Calculated properties

With DFT (r2SCAN), we obtain for Ga4 Ti3 in I4/mmm a permittivity at 633 nm (ε1) of 5.6 and a permittivity at 633 nm (ε2) of 18.